Computed values

compound & system & functional & remark & result \\
\hline
In-Ga-Zn oxide (amorphous, 1:4:1 metal atomic ratio) & O atom (bonded to 3 Ga and 1 Zn; to 2 Ga and 1 Zn without the defect; 2.92 Å from the defect) at an O vacancy (charge +2; the missing O was bonded to 3 Ga; nearest metals Ga at 2.4 Å, Ga at 2.8 Å, Ga at 2.9 Å, Ga at 3.2 Å and Ga at 3.3 Å) & r2SCAN & not checked against measurements; a learned potential made the glass; includes a lasting rearrangement of the glass; without the cell's charged background, about 0.2 eV higher per unit of positive charge; with the core hole its sign may differ & O 1s BE shift (initial state only) vs. mean O BE of the defect-free film 0.05 eV; ΔEB(O 1s, initial state) with respect to the same site in the defect-free cell 0.58 eV \\
hydroxylated α-cristobalite SiO2(101) with 4.9 single silanols per nm² & reaction O-H* + ReF6 → O-ReF5* + HF (first ligand exchange), 1.63 nm² cell & transition-state theory on RPBE//r2SCAN+rVV10 & r2SCAN+rVV10 missed its lab check on barriers & log10(rate/s⁻¹) per free site from the gas at 1 Torr, 100 °C -18.8; log10(rate/s⁻¹) per free site from the gas at 1 Torr, 200 °C -14.9; log10(rate/s⁻¹) per free site from the gas at 1 Torr, 300 °C -12.3; log10(rate/s⁻¹) per free site from the gas at 1 Torr, 400 °C -10.5 \\